DFT results

Compound; System; Method; Remark; EB(I 3d5/2) (EF = 0, calibrated to one experimental line) [eV]
Mo(110) (clean surface); "I atom (bonded to 3 Mo of the surface; one of 4 alike) of reacted SiI4 (split into Si (on Mo) and 4 × I (on Mo)), coverage 0.89 per nm²"; r2SCAN ΔSCF on r2SCAN+rVV10 geometries; "its lab check passed, but had no case like this; other products may be lower"; 620.05